- double perovskite Ba<sub>2</sub>ZnMoO<sub>6</sub>: a learned potential, on slabs that it relaxed and DFT didn't ⟨γ⟩_Wulff (MLIP-relaxed slabs, not DFT-relaxed) 1.08 J/m2, area fraction of the dominant facet family in the Wulff shape (MLIP-relaxed slabs, no DFT relaxation) 70 %, flatness of the Wulff polyhedron based on surface slabs relaxed only with a machine-learned force field 1, elongation of the Wulff polyhedron based on surface slabs relaxed by a machine-learned force field instead of DFT 1, ECS sphericity from MLFF-relaxed slabs without DFT relaxation 0.95
- tetragonal KGaO<sub>2</sub> (space group I-42d, no. 122), face: (0 0 1): a learned potential, on slabs that it relaxed and DFT didn't ⟨γ⟩_Wulff (MLIP-relaxed slabs, not DFT-relaxed) 1.15 J/m2, area fraction of the dominant facet family in the Wulff shape (MLIP-relaxed slabs, no DFT relaxation) 49 %, flatness of the Wulff polyhedron based on surface slabs relaxed only with a machine-learned force field 1, elongation of the Wulff polyhedron based on surface slabs relaxed by a machine-learned force field instead of DFT 1.09, ECS sphericity from MLFF-relaxed slabs without DFT relaxation 0.95, {001} contribution to the surface area of the equilibrium crystal shape (ECS), from slabs optimized with an ML potential rather than DFT 5 %
- SnMoO4 (space group P213): a learned potential, on slabs that it relaxed and DFT didn't ⟨γ⟩_Wulff (MLIP-relaxed slabs, not DFT-relaxed) 0.33 J/m2, area fraction of the dominant facet family in the Wulff shape (MLIP-relaxed slabs, no DFT relaxation) 53 %, flatness of the Wulff polyhedron based on surface slabs relaxed only with a machine-learned force field 1, elongation of the Wulff polyhedron based on surface slabs relaxed by a machine-learned force field instead of DFT 1, ECS sphericity from MLFF-relaxed slabs without DFT relaxation 0.93
- rhombohedral Na<sub>3</sub>LiSi<sub>3</sub>B<sub>9</sub> (space group R-3m, no. 166): a learned potential, on slabs that it relaxed and DFT didn't ⟨γ⟩_Wulff (MLIP-relaxed slabs, not DFT-relaxed) 0.76 J/m2, area fraction of the dominant facet family in the Wulff shape (MLIP-relaxed slabs, no DFT relaxation) 70 %, flatness of the Wulff polyhedron based on surface slabs relaxed only with a machine-learned force field 4.36, elongation of the Wulff polyhedron based on surface slabs relaxed by a machine-learned force field instead of DFT 1, ECS sphericity from MLFF-relaxed slabs without DFT relaxation 0.64
- monoclinic Bi<sub>7</sub>InS<sub>12</sub> (space group Pm, no. 6), face: (0 0 1): a learned potential, on slabs that it relaxed and DFT didn't ⟨γ⟩_Wulff (MLIP-relaxed slabs, not DFT-relaxed) 0.41 J/m2, area fraction of the dominant facet family in the Wulff shape (MLIP-relaxed slabs, no DFT relaxation) 37 %, flatness of the Wulff polyhedron based on surface slabs relaxed only with a machine-learned force field 1.8, elongation of the Wulff polyhedron based on surface slabs relaxed by a machine-learned force field instead of DFT 1, ECS sphericity from MLFF-relaxed slabs without DFT relaxation 0.88, {001} contribution to the surface area of the equilibrium crystal shape (ECS), from slabs optimized with an ML potential rather than DFT 5 %
- monoclinic Ge<sub>3</sub>O<sub>5</sub>(OH)<sub>2</sub> (space group C2, no. 5): a learned potential, on slabs that it relaxed and DFT didn't ⟨γ⟩_Wulff (MLIP-relaxed slabs, not DFT-relaxed) 0.37 J/m2, area fraction of the dominant facet family in the Wulff shape (MLIP-relaxed slabs, no DFT relaxation) 83 %, flatness of the Wulff polyhedron based on surface slabs relaxed only with a machine-learned force field 7.89, elongation of the Wulff polyhedron based on surface slabs relaxed by a machine-learned force field instead of DFT 1.28, ECS sphericity from MLFF-relaxed slabs without DFT relaxation 0.46
- BaGeNa₂Te₄ (space group I4̄2m, No. 121): a learned potential, on slabs that it relaxed and DFT didn't ⟨γ⟩_Wulff (MLIP-relaxed slabs, not DFT-relaxed) 0.38 J/m2, area fraction of the dominant facet family in the Wulff shape (MLIP-relaxed slabs, no DFT relaxation) 42 %, flatness of the Wulff polyhedron based on surface slabs relaxed only with a machine-learned force field 1, elongation of the Wulff polyhedron based on surface slabs relaxed by a machine-learned force field instead of DFT 1.45, ECS sphericity from MLFF-relaxed slabs without DFT relaxation 0.94
- Cs6Sc8O15 (space group C2/m): a learned potential, on slabs that it relaxed and DFT didn't ⟨γ⟩_Wulff (MLIP-relaxed slabs, not DFT-relaxed) 0.38 J/m2, area fraction of the dominant facet family in the Wulff shape (MLIP-relaxed slabs, no DFT relaxation) 41 %, flatness of the Wulff polyhedron based on surface slabs relaxed only with a machine-learned force field 1.28, elongation of the Wulff polyhedron based on surface slabs relaxed by a machine-learned force field instead of DFT 1.86, ECS sphericity from MLFF-relaxed slabs without DFT relaxation 0.79
- cubic Cu<sub>3</sub>NbO<sub>4</sub> (space group I23, no. 197): a learned potential, on slabs that it relaxed and DFT didn't ⟨γ⟩_Wulff (MLIP-relaxed slabs, not DFT-relaxed) 0.47 J/m2, area fraction of the dominant facet family in the Wulff shape (MLIP-relaxed slabs, no DFT relaxation) 100 %, flatness of the Wulff polyhedron based on surface slabs relaxed only with a machine-learned force field 1, elongation of the Wulff polyhedron based on surface slabs relaxed by a machine-learned force field instead of DFT 1, ECS sphericity from MLFF-relaxed slabs without DFT relaxation 0.81
- cubic Ru<sub>2</sub>VGe (space group Fm-3m, no. 225): a learned potential, on slabs that it relaxed and DFT didn't ⟨γ⟩_Wulff (MLIP-relaxed slabs, not DFT-relaxed) 2.46 J/m2, area fraction of the dominant facet family in the Wulff shape (MLIP-relaxed slabs, no DFT relaxation) 70 %, flatness of the Wulff polyhedron based on surface slabs relaxed only with a machine-learned force field 1, elongation of the Wulff polyhedron based on surface slabs relaxed by a machine-learned force field instead of DFT 1, ECS sphericity from MLFF-relaxed slabs without DFT relaxation 0.95
- Zr4SeS (space group P4mm): a learned potential, on slabs that it relaxed and DFT didn't ⟨γ⟩_Wulff (MLIP-relaxed slabs, not DFT-relaxed) 0.94 J/m2, area fraction of the dominant facet family in the Wulff shape (MLIP-relaxed slabs, no DFT relaxation) 58 %, flatness of the Wulff polyhedron based on surface slabs relaxed only with a machine-learned force field 2.68, elongation of the Wulff polyhedron based on surface slabs relaxed by a machine-learned force field instead of DFT 1, ECS sphericity from MLFF-relaxed slabs without DFT relaxation 0.74
- tetragonal GaReO<sub>5</sub> (space group I-4, no. 82): a learned potential, on slabs that it relaxed and DFT didn't ⟨γ⟩_Wulff (MLIP-relaxed slabs, not DFT-relaxed) 0.38 J/m2, area fraction of the dominant facet family in the Wulff shape (MLIP-relaxed slabs, no DFT relaxation) 69 %, flatness of the Wulff polyhedron based on surface slabs relaxed only with a machine-learned force field 1.35, elongation of the Wulff polyhedron based on surface slabs relaxed by a machine-learned force field instead of DFT 1, ECS sphericity from MLFF-relaxed slabs without DFT relaxation 0.90
- monoclinic NaNi<sub>2</sub>O<sub>4</sub> (space group P2<sub>1</sub>/m, no. 11): a learned potential, on slabs that it relaxed and DFT didn't ⟨γ⟩_Wulff (MLIP-relaxed slabs, not DFT-relaxed) 0.78 J/m2, area fraction of the dominant facet family in the Wulff shape (MLIP-relaxed slabs, no DFT relaxation) 44 %, flatness of the Wulff polyhedron based on surface slabs relaxed only with a machine-learned force field 1.38, elongation of the Wulff polyhedron based on surface slabs relaxed by a machine-learned force field instead of DFT 1, ECS sphericity from MLFF-relaxed slabs without DFT relaxation 0.85
- rhombohedral KSc<sub>3</sub>Zr<sub>2</sub>S<sub>6</sub> (space group R-3m, no. 166): a learned potential, on slabs that it relaxed and DFT didn't ⟨γ⟩_Wulff (MLIP-relaxed slabs, not DFT-relaxed) 0.78 J/m2, area fraction of the dominant facet family in the Wulff shape (MLIP-relaxed slabs, no DFT relaxation) 60 %, flatness of the Wulff polyhedron based on surface slabs relaxed only with a machine-learned force field 1.28, elongation of the Wulff polyhedron based on surface slabs relaxed by a machine-learned force field instead of DFT 1, ECS sphericity from MLFF-relaxed slabs without DFT relaxation 0.84
- hexagonal B<sub>2</sub>O<sub>3</sub> (space group P-6, no. 174): a learned potential, on slabs that it relaxed and DFT didn't ⟨γ⟩_Wulff (MLIP-relaxed slabs, not DFT-relaxed) 0.63 J/m2, area fraction of the dominant facet family in the Wulff shape (MLIP-relaxed slabs, no DFT relaxation) 73 %, flatness of the Wulff polyhedron based on surface slabs relaxed only with a machine-learned force field 1, elongation of the Wulff polyhedron based on surface slabs relaxed by a machine-learned force field instead of DFT 3.27, ECS sphericity from MLFF-relaxed slabs without DFT relaxation 0.79
- monoclinic RbY<sub>5</sub>Te<sub>14</sub> (space group P2<sub>1</sub>/m, no. 11): a learned potential, on slabs that it relaxed and DFT didn't ⟨γ⟩_Wulff (MLIP-relaxed slabs, not DFT-relaxed) 0.36 J/m2, area fraction of the dominant facet family in the Wulff shape (MLIP-relaxed slabs, no DFT relaxation) 52 %, flatness of the Wulff polyhedron based on surface slabs relaxed only with a machine-learned force field 2.36, elongation of the Wulff polyhedron based on surface slabs relaxed by a machine-learned force field instead of DFT 1.02, ECS sphericity from MLFF-relaxed slabs without DFT relaxation 0.81
- hexagonal Zr<sub>5</sub>Pb<sub>2</sub>B<sub>8</sub> (space group P-6m2, no. 187): a learned potential, on slabs that it relaxed and DFT didn't ⟨γ⟩_Wulff (MLIP-relaxed slabs, not DFT-relaxed) 0.85 J/m2, area fraction of the dominant facet family in the Wulff shape (MLIP-relaxed slabs, no DFT relaxation) 79 %, flatness of the Wulff polyhedron based on surface slabs relaxed only with a machine-learned force field 6.69, elongation of the Wulff polyhedron based on surface slabs relaxed by a machine-learned force field instead of DFT 1, ECS sphericity from MLFF-relaxed slabs without DFT relaxation 0.54
- tetragonal AgAl<sub>3</sub>P<sub>2</sub>Te<sub>2</sub> (space group P-4m2, no. 115), face: (0 0 1): a learned potential, on slabs that it relaxed and DFT didn't ⟨γ⟩_Wulff (MLIP-relaxed slabs, not DFT-relaxed) 0.68 J/m2, area fraction of the dominant facet family in the Wulff shape (MLIP-relaxed slabs, no DFT relaxation) 49 %, flatness of the Wulff polyhedron based on surface slabs relaxed only with a machine-learned force field 1.47, elongation of the Wulff polyhedron based on surface slabs relaxed by a machine-learned force field instead of DFT 1, ECS sphericity from MLFF-relaxed slabs without DFT relaxation 0.90, {001} contribution to the surface area of the equilibrium crystal shape (ECS), from slabs optimized with an ML potential rather than DFT 23 %
- cubic Mg<sub>2</sub>Ti<sub>3</sub>O<sub>8</sub> (space group P4<sub>3</sub>32, no. 212): a learned potential, on slabs that it relaxed and DFT didn't ⟨γ⟩_Wulff (MLIP-relaxed slabs, not DFT-relaxed) 1.08 J/m2, area fraction of the dominant facet family in the Wulff shape (MLIP-relaxed slabs, no DFT relaxation) 90 %, flatness of the Wulff polyhedron based on surface slabs relaxed only with a machine-learned force field 1, elongation of the Wulff polyhedron based on surface slabs relaxed by a machine-learned force field instead of DFT 1, ECS sphericity from MLFF-relaxed slabs without DFT relaxation 0.93
- orthorhombic Zr<sub>5</sub>TiGeN<sub>2</sub>Te (space group Pmmn, no. 59): a learned potential, on slabs that it relaxed and DFT didn't ⟨γ⟩_Wulff (MLIP-relaxed slabs, not DFT-relaxed) 1.71 J/m2, area fraction of the dominant facet family in the Wulff shape (MLIP-relaxed slabs, no DFT relaxation) 28 %, flatness of the Wulff polyhedron based on surface slabs relaxed only with a machine-learned force field 1.4, elongation of the Wulff polyhedron based on surface slabs relaxed by a machine-learned force field instead of DFT 1.21, ECS sphericity from MLFF-relaxed slabs without DFT relaxation 0.91
- CsFe4Al7O17 (space group P63/mmc): a learned potential, on slabs that it relaxed and DFT didn't ⟨γ⟩_Wulff (MLIP-relaxed slabs, not DFT-relaxed) 1.49 J/m2, area fraction of the dominant facet family in the Wulff shape (MLIP-relaxed slabs, no DFT relaxation) 43 %, flatness of the Wulff polyhedron based on surface slabs relaxed only with a machine-learned force field 1.43, elongation of the Wulff polyhedron based on surface slabs relaxed by a machine-learned force field instead of DFT 1, ECS sphericity from MLFF-relaxed slabs without DFT relaxation 0.91
- tetragonal Ca<sub>3</sub>Ga<sub>2</sub>N<sub>4</sub> (space group I4<sub>1</sub>/acd, no. 142): a learned potential, on slabs that it relaxed and DFT didn't ⟨γ⟩_Wulff (MLIP-relaxed slabs, not DFT-relaxed) 1.39 J/m2, area fraction of the dominant facet family in the Wulff shape (MLIP-relaxed slabs, no DFT relaxation) 51 %, flatness of the Wulff polyhedron based on surface slabs relaxed only with a machine-learned force field 1, elongation of the Wulff polyhedron based on surface slabs relaxed by a machine-learned force field instead of DFT 1.02, ECS sphericity from MLFF-relaxed slabs without DFT relaxation 0.95
- Lu2Sn2O7 (space group Fd-3m): a learned potential, on slabs that it relaxed and DFT didn't ⟨γ⟩_Wulff (MLIP-relaxed slabs, not DFT-relaxed) 1.60 J/m2, area fraction of the dominant facet family in the Wulff shape (MLIP-relaxed slabs, no DFT relaxation) 94 %, flatness of the Wulff polyhedron based on surface slabs relaxed only with a machine-learned force field 1, elongation of the Wulff polyhedron based on surface slabs relaxed by a machine-learned force field instead of DFT 1, ECS sphericity from MLFF-relaxed slabs without DFT relaxation 0.91
- tetragonal Rb<sub>3</sub>Sr<sub>5</sub>Ru<sub>4</sub>MoRe<sub>3</sub>O<sub>32</sub> (space group P-4, no. 81): a learned potential, on slabs that it relaxed and DFT didn't ⟨γ⟩_Wulff (MLIP-relaxed slabs, not DFT-relaxed) 0.38 J/m2, area fraction of the dominant facet family in the Wulff shape (MLIP-relaxed slabs, no DFT relaxation) 40 %, flatness of the Wulff polyhedron based on surface slabs relaxed only with a machine-learned force field 1.98, elongation of the Wulff polyhedron based on surface slabs relaxed by a machine-learned force field instead of DFT 1, ECS sphericity from MLFF-relaxed slabs without DFT relaxation 0.86